First-principles data

compound, space group, system, method, remark, result
AuIn₃As₂Se₂, P-4m2, -, RPBE, -, computed electronic band gap 0.00 eV
WO₃ (tungsten trioxide), Cmcm, "ε_[100] = -3%, uniaxial", r²SCAN, -, ΔE vs. the undeformed cell 7.117 meV per atom; axial stress under uniaxial loading (tensile positive) -5.318 GPa
germanane (germanium monohydride), P-3m1, -, rev-vdW-DF2, -, elastic constant C33 12.99 GPa; elastic constant C44 7.96 GPa
ScAl₅N₆, C2/m, "ε_[010] = +1%, uniaxial", PBEsol, without LO-TO splitting, highest optical phonon frequency at Γ 745 1/cm